Simulation summary

Task: estimate the LDA result for hexagonal GeNaP in P63mc.
Answer: calculated largest energy gap near the Fermi level 0.404 eV and calculated ε(lowest unoccupied) − ε(highest occupied) 0.404 eV

Q: What does G0W0+BSE give for tetragonal HI2K in I4/mcm?
A: The n at 589 nm including e–h interaction is 2.003.

Q: What does LDA give for the N_O defect (next to 2 Cu and 2 Mg) in orthorhombic Cu2MgO4 in Imma (6.25% N) (remark: doubtful)?
A: The cell spin magnetic moment is 0.002 Bohr magnetons.

Q: What does PBEsol give for cubic As3BiLi4Mg4 in P-43m?
A: The V/N is 21 A^3/atom.

Task: estimate the HSE06 result for cubic CaGa2Mg (1 1 0) in Fm-3m (7.3 Å film).
Answer: E_vac − EF 3.7 eV

Q: What does r²SCAN+rVV10 give for the Ag_Si defect in stannite Cu2SiTe4Zn (1 in 5)?
A: The substitution energy E_sub is 0.8 eV.

Task: estimate the r2SCAN result for the neutral V_Se defect (site 2 of 3) in monoclinic Pb4Se5Sn in C2/m (30-atom cell).
Answer: average nearest-neighbor outward relaxation at the defect site -0.105 Å and largest displacement of a host atom 0.116 Å

Q: What does PBEsol give for the neutral V_Pt defect (site 1 of 4) in tetragonal CrPt9Sc2 in P4/mmm (24-atom cell)?
A: The DOS within ~0.4 eV of EF is 0.744 states/eV per atom, the spin polarization near EF is 30.17 %, the cell spin magnetic moment is 3.393 Bohr magnetons and the maximum spin magnetic moment on a single atom is 2.376 Bohr magnetons.